Calculated properties

Calculations on RuNi3Si8 (Cmmm) with DFT (PBE) yield a density of states within about 0.4 eV of the Fermi energy of 0.256 states/eV per atom.

With DFT (PBE), we obtain for CrTiCN (Pmmm) (+3% shear strain between [010] and [001]) a density of states within about 0.4 eV of the Fermi energy of 0.212 states/eV per atom, a largest on-site spin moment of 2.242 μ_B, a strain energy E<sub>s</sub> of 4.812 meV atom⁻¹ and a shear stress τ of 5.442 GPa.

Calculations on AuTlMn<sub>3</sub>O<sub>8</sub> (gold thallium manganese oxide) (Cm) with DFT (PBE) yield a density of states within about 0.4 eV of the Fermi energy of 0.232 states/eV per atom, a spin polarisation near the Fermi level of 0.66 % and a largest on-site spin moment of 2.355 μ_B.

With DFT (PBEsol), we obtain for Y3Ag4 (R-3) a density of states within about 0.4 eV of the Fermi energy of 0.728 states/eV per atom.

With rVV10, we obtain for intermetallic Mn<sub>2</sub>CoNi (Pmmm) (external pressure of 4 GPa) a density of states within about 0.4 eV of the Fermi energy of 1.293 states/eV per atom, a spin polarisation near the Fermi level of -0.07 % and a largest on-site spin moment of 2.202 μ_B.

With RPBE, we obtain for WMoC (tungsten molybdenum carbide) (Pnc2) a density of states within about 0.4 eV of the Fermi energy of 0.534 states/eV per atom.

Calculations on TaSi<sub>5</sub>Ge<sub>6</sub> (P-4m2) (external pressure of 6 GPa) with DFT (PBE) yield a density of states within about 0.4 eV of the Fermi energy of 0.316 states/eV per atom.

Calculations on intermetallic HfTa (I4<sub>1</sub>/amd) with DFT (PBEsol) yield a density of states within about 0.4 eV of the Fermi energy of 1.577 states/eV per atom.

Calculations on Pb<sub>3</sub>Cu<sub>3</sub>Sb<sub>2</sub>WO<sub>14</sub> (P321) with DFT (PBE) (remark: doubtful) yield a density of states within about 0.4 eV of the Fermi energy of 0.409 states/eV per atom.

With vdW-DF-cx, we obtain for Co<sub>3</sub>NiGe<sub>2</sub> (cobalt nickel germanide) (Pm) a density of states within about 0.4 eV of the Fermi energy of 0.996 states/eV per atom, a spin polarisation near the Fermi level of -16.95 % and a largest on-site spin moment of 0.504 μ_B.

Calculations on NbTaSSe<sub>3</sub> (P3m1) (biaxially strained by +3% in the (0001) plane, cell otherwise fixed) with DFT-LDA (remark: doubtful) yield a density of states within about 0.4 eV of the Fermi energy of 0.712 states/eV per atom.

With rSCAN, we obtain for Hf3Zr2TiN6 (C2/m) (+3.6% uniaxial strain along [001]) a density of states within about 0.4 eV of the Fermi energy of 0.317 states/eV per atom.